DFT results

Q: What does the bands' velocities (r2SCAN, with PBEsol's spin-orbit correction) give for Bi4As3Se (space group Pm)?
A: The ħω_p (r2SCAN, incl. any SOC correction) is 3.59 eV.

Q: What does the bands' velocities (r2SCAN, with PBEsol's spin-orbit correction) give for Ca$_{2}$IrPdP$_{2}$ (space group Pmc2$_{1}$)?
A: The ħω_p (r2SCAN, incl. any SOC correction) is 2.39 eV.